DFT results

Crystal & System & Theory & H-As distance at the transition state (a bond that the reaction forms) [Å] & C-H distance at the transition state (a bond that the reaction breaks) [Å] & In-C distance at the transition state (a bond that the reaction breaks, shorter of two) [Å] & In-C distance at the transition state (a bond that the reaction breaks, longer of two) [Å] & Lower bound on the transition state's imaginary frequency [cm-1] \\
\hline
otherwise pristine InAs(001)-(2×4)β2 & reaction C2H5* → H* + C2H4(g) (β-hydride elimination; the group's β H atom goes to a surface As atom that is bonded to its site) at a threefold atom at the trench's edge and the dimer atom that it bears (In-C2H5 and bare As), 2.96 nm² cell & r²SCAN+rVV10 & 1.61 & 1.75 & 2.32 & 3.10 & 677 \\